DFT results

At the r²SCAN+rVV10 level, Mn substituting for Ga in Ti2GaC MAX phase in P63/mmc (1 in 8) shows an electronic DOS in a window of about ±0.4 eV centered on the Fermi energy of 0.425 states/eV per atom, a spin polarization near EF of 4.80 %, a M_tot per cell of 3.697 μB and a largest atomic spin magnetic moment of 4.137 μB.
According to GGA-PBEsol, substitutional Ga on the In site in B2 RhIn (substitution level 1/16) has an electronic DOS in a window of about ±0.4 eV centered on the Fermi energy of 0.506 states/eV per atom.
At the rev-vdW-DF2 level, a freestanding sheet of TaMoS₂Se₂ in P2/m (3 layers thick) (remark: doubtful) shows a work function Φ of 6.06 eV.
At the GGA-PBEsol level, the (100) surface of Ag₄Zn₅ in I4/mmm (film thickness 4.1 Å) shows a γ_surf of 1.17 J/m².